Simulation summary

Within HSE06, In2N4ScY (P2/m, no. 10) (+1.2% biaxial strain in the (001) plane) is found to have a calculated lowest direct band-gap energy E_dir of 2.999 eV.